With r2SCAN+rVV10, we obtain for the reaction Ga-O + NH3 → Ga-NH2 + H-O of one molecule with one Ga-O bond in InGaZnO₄ in the amorphous state (product, typical Ga–O bond of 1.84 Å, attacked Ga: 4 O, leaving O: 2 Ga, 1 Zn at 111°, 113° to the bond) (remark: a learned potential made the glass; other bonds change too; the attacked bond doesn't fully break) a distance from the attacked Ga to the leaving O of 2.01 Å, a distance from the attacked Ga to the molecule's N of 1.96 Å, a distance from the molecule's N to the transferred H of 2.60 Å and a distance from the leaving O to the transferred H of 0.97 Å.